Formula	Case	experiment	Theory	Result
rock-salt CsF	P = 6 GPa	-	DFT (r2SCAN)	electron effective mass 0.54 electron masses
hexagonal ZnS	wurtzite input cell	band gap 3.91 eV (2H, 2 K, gap at Gamma)	HSEsol	calculated band gap 3.39 eV